Crystal & Symmetry & Case & Functional & Remark & Result \\
\hline
Cu2GaAlO4 & P-3m1, #164 & - & GGA-PBE & - & calculated minimum direct band gap 2.159 eV \\
Sn2PtSe6 & P-3m1, #164 & at the lattice parameters of Sn2PtS6 & HSE06 hybrid DFT & doubtful: the gap is so narrow that the bands may be crossed or inverted & calculated electronic band gap 0.1 eV \\
MoP & P-6m2 & +0.8% uniaxial strain along [0001] & PET-OMAD-S (machine-learned potential) & - & ΔE vs. the undeformed cell 0.766 meV per atom; axial stress under uniaxial loading (tensile positive) 2.155 GPa \\
MgGe2WO5 & P3m1 & at 0.5 GPa & optB86b-vdW & doubtful & average DOS within approximately ±0.2 eV of the Fermi level 0.371 states/eV per atom \\
Ti2SiV & P4/mmm, #123 & - & WC & doubtful & Fermi velocity averaged over the Fermi surface 2.224 10⁵ m/s \\
Al7N2P3As2 & Imm2, #44 & - & GGA-PBEsol & - & heat of formation -0.6 eV/atom \\
YInGa2O6 & R3, #146 & - & GGA-PBE & doubtful: it includes the strain energy of another functional's geometry & heat of formation -2.1 eV/atom \\
Pb4S2SeTe & Pm, #6 & - & rev-vdW-DF2 & - & reciprocal of the direction-averaged inverse hole effective mass 0.206 m_0 \\
C & - & sheet & revPBE+D3(BJ) & without LO-TO splitting & ω_max(Γ) 1548 cm^-1 \\
BaAl2Te4 & I422, #97 & - & PET-OMat-S (machine-learned potential) & - & elastic stiffness constant C44 14.57 GPa; Hill-averaged Poisson ratio 0.248; speed of sound (longitudinal, polycrystalline) 2.862 km/s; transverse wave speed cT in a polycrystalline solid 1.657 km/s; Debye temperature (elastic) 164.8 K \\
TiV3O8 & P2/m & +1% biaxial strain in the (001) plane, other dimensions held & GGA-PBEsol & - & calculated electronic band gap 0.0 eV \\
WMoS4 & - & 2D slab & GGA-PBEsol & - & E_vac − E_CBM 4.0 eV \\
YSc2N3 & I4/mmm, #139 & - & PW91 & - & lowest zone-center optical phonon frequency (negative if imaginary) 95.97 cm^-1 \\
CrMoCN & P-6m2 & at 4 GPa & GGA-PBEsol & - & average DOS within approximately ±0.2 eV of the Fermi level 0.365 states/eV per atom \\
PIN (Pb2InNbO6) & Amm2, #38 & -1% (100) biaxial strain & HSE06 hybrid DFT & - & calculated electronic band gap 4.0 eV \\
NaCl-type scandium monoantimonide & - & - & r2SCAN+SOC & - & calculated electronic band gap 0.0 eV \\